{"formula": "amorphous SiO2 with 4.1 OH per nm²", "case": "N atom (in a molecule with no bond to the surface; bonded to H, C and Si) of intact adsorbed SiH2(NHtBu)2, coverage 0.69 per nm²", "xc": "PBEsol ΔSCF on r²SCAN+rVV10 geometries", "remark": "its lab check passed, but had no case like this; one small patch, and a learned potential made the glass; the surface is metastable, as it has a lower form", "N 1s XPS peak position on a binding-energy scale zeroed at the adsorbate-free surface's vacuum level and calibrated with one measured line [eV]": 403.46}
{"formula": "NH₂/NH-terminated a-Si₃N₄ (4.3 NH₂ nm⁻², 4.3 NH nm⁻²)", "case": "surface N atom (bonded to 2 H and Si, and to Al of the adsorbate; 0.9 Å below the adsorbate-free surface's top heavy atom) beside intact adsorbed AlMe2(OiPr), adsorption density 0.86 nm⁻²", "xc": "HSE06 ΔSCF on r²SCAN+rVV10 geometries", "remark": "its lab check passed, but had no case like this; one small patch, and a learned potential made the glass; the surface is metastable, as it has a lower form", "N 1s XPS peak position on a binding-energy scale zeroed at the adsorbate-free surface's vacuum level and calibrated with one measured line [eV]": 403.46, "XPS chemical shift of N 1s from the substrate component [eV]": 2.39}